Calculated properties

[r2SCAN meta-GGA] single Mg interstitial in a-C:H with 36% H content, charge q = +1, EF − E_VBM = Eg/2, mean of the per-cell minimum-energy sites (remark: not checked against measurements; the glass is a bond-switching model; charge or spin leaves the guest in some cells): solution energy relative to bulk Mg = 1.60 eV, solution energy with a gas-phase Mg atom as reference = -0.11 eV
[r2SCAN meta-GGA] vanadium aluminum carbide (P63/mmc), point defect Li_i (remark: not checked against measurements): solution energy of Li relative to bulk Li = 2.73 eV